Calculated properties

rocksalt germanium(II) selenide was studied in r²SCAN, where its lattice parameter a equals 5.616 angstrom, its ρ_calc equals 5.684 g/cc and its mean nearest-neighbor separation equals 2.808 angstrom. Measurements on it find a = 5.73 Å (high-temperature cubic B1). Measurements on GeSe (Pnma) find a density of 5.6 g/cm³.
Within GGA-PBEsol, MgZn2O3 in I-4m2 is found to have a lattice parameter a of 3.242 angstrom, a unit-cell edge length c of 13.52 angstrom, a ρ_calc of 4.744 g/cc, a mean nearest-neighbor separation of 1.972 angstrom, a minimum first-shell distance around Mg of 1.967 angstrom and a longest Mg–neighbour distance in the first coordination sphere of 1.967 angstrom.